Computed values

[LAK] TaNb₃Co₈Al₄ (Pm3̄m): density of states within about 0.4 eV of the Fermi energy = 0.233 states/eV per atom, spin polarisation in the vicinity of the Fermi level = 87.45 %, maximum local spin moment = 1.278 Bohr magnetons
[r²SCAN] V₆RhCu (Pm3̄): density of states within about 0.4 eV of the Fermi energy = 0.996 states/eV per atom
[r²SCAN] Hf₂NiCu₃Al₂ (P3m1), Zr-on-Hf substitution (14-fold site), 1 in 8: density of states within about 0.4 eV of the Fermi energy = 0.401 states/eV per atom
[HSE12s] CaMg₆Cu₆ (C2/m), neutral vacant Mg site (site 3 of 3), 26-atom cell: density of states within about 0.4 eV of the Fermi energy = 0.339 states/eV per atom
[HSE] Yb₃Cu₄Si₄ (C2/m), Bi-on-Si substitution (6-fold site), 1 in 12: density of states within about 0.4 eV of the Fermi energy = 0.499 states/eV per atom
[SCAN+rVV10] Sr11Ca (P4/mmm): density of states within about 0.4 eV of the Fermi energy = 1.229 states/eV per atom
[r²SCAN] Ti₈C₄NO₃ (R3̄m), neutral N-on-C antisite (site 2 of 2), 32-atom cell: density of states within about 0.4 eV of the Fermi energy = 0.373 states/eV per atom
[GGA-PBEsol] Y₂IrPd₃Ga₄ (P4̄m2) (remark: doubtful: it relaxed to a cell whose proportions differ from the given one's by over 8%): density of states within about 0.4 eV of the Fermi energy = 0.542 states/eV per atom
[GGA-PBEsol] Zr2Ti6Si7Ge (Cm): density of states within about 0.4 eV of the Fermi energy = 0.393 states/eV per atom
[GGA-PBEsol] Ru₉Ir₅ (P3m1): density of states within about 0.4 eV of the Fermi energy = 0.868 states/eV per atom
[HSE] Zr₅Te₄ (I4/m), Lu-on-Zr substitution (7-fold site), 1 in 15: density of states within about 0.4 eV of the Fermi energy = 0.534 states/eV per atom
[r2SCAN+SOC] TiNb₂As (P1), neutral vacant Ti site, 32-atom cell: density of states within about 0.4 eV of the Fermi energy = 0.770 states/eV per atom
[HSE] Fe₃Ge (Pm3̄m), Mg-on-Fe substitution, 1 in 24: density of states within about 0.4 eV of the Fermi energy = 0.303 states/eV per atom, spin polarisation in the vicinity of the Fermi level = -34.39 %, total magnetization of the cell = 65.09 Bohr magnetons, maximum local spin moment = 3.052 Bohr magnetons
[vdW-DF-C09] V₁₂RuGe₃ (Pmmm), neutral vanadium-on-Ge antisite (site 1 of 2), 32-atom cell: density of states within about 0.4 eV of the Fermi energy = 0.968 states/eV per atom
[r2SCAN+SOC] Hf₂Zr₂NbN₅ (C2), W-on-Zr substitution (site 1 of 2), 1 in 6: density of states within about 0.4 eV of the Fermi energy = 0.307 states/eV per atom
[WC] HfZrZn₂Ga₄ (I4/mmm): density of states within about 0.4 eV of the Fermi energy = 0.268 states/eV per atom
[GGA-PBEsol] Rh₄Sn₃As (Pm), Pt-on-Rh substitution (next to 1 As, 2 Rh and 5 Sn), 1 in 16: density of states within about 0.4 eV of the Fermi energy = 0.414 states/eV per atom
[HSE03] LuPtAl (Pnma): density of states within about 0.4 eV of the Fermi energy = 0.375 states/eV per atom
[r2SCAN+D3(BJ)-ATM] tungsten digermanide (I4/mmm): density of states within about 0.4 eV of the Fermi energy = 0.220 states/eV per atom
[HISS] triclinic IrTe2 (P-1): density of states within about 0.4 eV of the Fermi energy = 0.286 states/eV per atom
[GAM] Co₂AlSi₂ (P3̄m1), Cd-on-Al substitution, 1 in 9: density of states within about 0.4 eV of the Fermi energy = 0.380 states/eV per atom
[HSE12] AlB2-type magnesium diboride (P6/mmm), Cu-on-Mg substitution, 6.25% Cu: density of states within about 0.4 eV of the Fermi energy = 0.172 states/eV per atom
[r²SCAN] Nb₂Pt₃ (C2/m), Ag-on-Pt substitution (next to 8 Nb and 4 Pt), 1 in 21: density of states within about 0.4 eV of the Fermi energy = 0.600 states/eV per atom
[rMS-RPBEl] ZrNbV₄ (F4̄3m), Mn-on-vanadium substitution, 1 in 16: density of states within about 0.4 eV of the Fermi energy = 1.397 states/eV per atom